DFT results

1. tetragonal CaAgGa3 (I-4m2, #119): PET-MAD-S 1.6 (machine-learned potential) lowest q = 0 optical phonon frequency ν_opt (minus sign if imaginary) 59.82 1/cm
2. rhombohedral Au2PSe (R-3m, #166): HSE06 hybrid DFT density of states within about 0.2 eV of the Fermi energy 0.377 states/eV per atom, mean magnitude of the group velocity on the Fermi surface 8.602 10⁵ m/s
3. triclinic C6H12Se2 (P-1, #2): optB88-vdW (remark: doubtful: it includes the strain energy of another functional's geometry) formation energy from the elements -0.07 eV atom⁻¹
4. orthorhombic RbIn3I4 (Cmmm, #65): rSCAN (remark: doubtful: it includes the strain energy of another functional's geometry) formation energy from the elements -0.91 eV atom⁻¹
5. tetragonal Fe5Pb (P4/mmm, #123): r2SCAN meta-GGA computed energy gap 0.00 eV
6. Sn2HfCl8 (C2/m): HSE06 hybrid DFT computed smallest direct gap 3.860 eV
7. tetragonal Ni12InSi3 (P4/mmm, #123): GGA-PBEsol lowest q = 0 optical phonon frequency ν_opt (minus sign if imaginary) 83.27 1/cm
8. trigonal V2Re2STe7 (P3m1, #156): TASK density of states within about 0.4 eV of the Fermi energy 0.389 states/eV per atom, degree of spin polarisation around E_F 75.76 %, max. atomic spin moment m_s 1.788 μ_B
9. Ni2InBi (P4mm): r2SCAN meta-GGA density of states within about 0.2 eV of the Fermi energy 0.434 states/eV per atom, mean magnitude of the group velocity on the Fermi surface 5.265 10⁵ m/s, second-order elastic constant C11 102.2 GPa, second-order elastic constant C12 85.38 GPa, second-order elastic constant C13 88.00 GPa, second-order elastic constant C33 162.1 GPa
10. hexagonal Sc2Hf3Fe (P6_3/mmc, #194): SOGGA formation energy from the elements 0.07 eV atom⁻¹
11. monoclinic C2H6N4Se2 (P2_1/c, #14): rVV10 directionally averaged hole effective mass (harmonic mean) 1.286 m0
12. CuAl2-type iron distannide, (001) biaxial strain, ε_∥ = -2.4%, ε_⊥ = 0: GGA-PBEsol density of states within about 0.2 eV of the Fermi energy 0.531 states/eV per atom, degree of spin polarisation around E_F -38.00 %, max. atomic spin moment m_s 1.411 μ_B, strain-induced change in total energy 18.37 meV per atom, ⟨σ_∥⟩ (tension positive) -7.082 GPa; vs experiment: unstrained FeSn2 (C16 (CuAl2 type), I4/mcm): ordered moment 1.64 μB (for Fe, 5 K)
13. Ni2Ge (P-62m): rev-vdW-DF2 density of states within about 0.2 eV of the Fermi energy 0.362 states/eV per atom
14. orthorhombic SnBe3S3Se (Pmm2, #25): B3PW91 computed smallest direct gap 1.816 eV
15. TaRuCo2 (I4/mmm), +1.6% biaxial strain in the (001) plane: PET-OMat-S (machine-learned potential) strain-induced change in total energy 7.744 meV per atom, ⟨σ_∥⟩ (tension positive) 5.708 GPa
16. orthorhombic ordered In0.5Ga0.5Bi (Pmm2, #25): PET-OMat-S (machine-learned potential) (remark: doubtful: it relaxed to a cell whose proportions differ from the given one's by over 8%) bulk elastic modulus 44 GPa
17. LaIn2BiSe4 (P2/m): GGA-PBEsol bulk elastic modulus 39 GPa
18. orthorhombic Ba4CuPdSi6 (Fmm2, #42): r2SCAN meta-GGA density of states within about 0.4 eV of the Fermi energy 0.438 states/eV per atom, Hill-averaged shear modulus G_H 35.51 GPa, Young's modulus (Voigt–Reuss–Hill average) 89.00 GPa, Voigt-Reuss-Hill Poisson ratio ν_VRH 0.253, longitudinal sound velocity v_l (polycrystalline) 4.724 km s⁻¹, polycrystalline transverse sound velocity 2.716 km s⁻¹
19. orthorhombic Cu2CoI4 (Fmm2, #42): GGA-PBEsol formation energy from the elements -0.26 eV atom⁻¹
20. monoclinic C16H28CuN2O2 (C2/c, #15): PBEsol+DMFT maximum dynamically screened moment of a d shell in the paramagnetic state 0.814 μ_B, max. d-shell μ_inst 0.924 μ_B
21. orthorhombic RuNi3Cu4 (Cmm2, #35), shear strain of +3.38% between the [010] and [100] directions: OFR2 net magnetic moment μ 0.16 μB per atom
22. orthorhombic Co5Ni (Cmmm, #65), +1.6% [100] uniaxial strain, lateral dimensions fixed: HSEsol computed energy gap 0.00 eV
23. tetragonal MnCoZrSi2 (I-4m2, #119): PBEsol+DMFT maximum dynamically screened moment of a d shell in the paramagnetic state 1.560 μ_B, max. d-shell μ_inst 2.320 μ_B, mass enhancement factor 3.014
24. cubic ZrAuCuIn (F-43m, #216): HSE06 hybrid DFT density of states within about 0.2 eV of the Fermi energy 0.307 states/eV per atom
25. tetragonal HfIr (P4/mmm, #123): r2SCAN meta-GGA volume per atom 17.2 Å3/atom
26. monoclinic CoNi5 (P2/m, #10), (100) plane strained biaxially by +1%: SOGGA11 volume per atom 11.9 Å3/atom
27. tetragonal MgIn2GeN4 (I-42m, #121): M06-SX volume per atom 13.4 Å3/atom
28. monoclinic PbHgS2 (P2_1/m, #11): HSE06 hybrid DFT CBM effective mass 0.19 m0
29. rhombohedral PtCuSn6 (R-3, #148), fixed PtAgSn6 cell: GGA-PBEsol computed energy gap 0.00 eV
30. tetragonal Cd2Hg2ZnSe5 (I-4m2, #119): PET-OMAD-S (machine-learned potential) Hill-averaged shear modulus G_H 16.25 GPa, Young's modulus (Voigt–Reuss–Hill average) 44.23 GPa, second-order elastic constant C11 78.78 GPa, second-order elastic constant C12 31.82 GPa, second-order elastic constant C13 47.19 GPa, second-order elastic constant C33 66.34 GPa
31. cubic LaO2 (Fm-3m, #225): LDA (VWN) density of states within about 0.2 eV of the Fermi energy 1.886 states/eV per atom, mean magnitude of the group velocity on the Fermi surface 1.641 10⁵ m/s
32. β-O (R-3m), -1% biaxial strain in the (0001) plane: DFT-LDA CBM effective mass 2.49 m0